Simulation summary

With LAK + Landauer transport, we obtain for the Σ39 (752)[-111] symmetric tilt grain boundary in bcc Ta (remark: the same calculation in r2SCAN missed its lab check) a Sharvin-corrected specific resistance of 0.821 fΩ m², a mean electron reflectance of 57.4 % and a ballistic Landauer conductance per unit area of 0.6985 ×10¹⁵ S/m². With PBEsol + Landauer transport, we obtain for the bcc W(110)/O (3 at./nm²)/fcc Cu(111) stack (listed from the bottom up, matched at 14:18 surface cells, strained by up to 1.3%, each crystal's close-packed rows turned from the last one's by 6°) (remark: the same calculation in r2SCAN missed its lab check on sharp joins of pure metals; an idealized interface) a Sharvin-corrected specific resistance of 1.59 fΩ m², an average probability that an electron coming from the lower W is reflected of 56.5 %, a 1 − T̄ for electrons incident from the upper Cu (T̄ = mean transmission probability) of 65.6 % and a ballistic Landauer conductance per unit area of 0.3842 ×10¹⁵ S/m².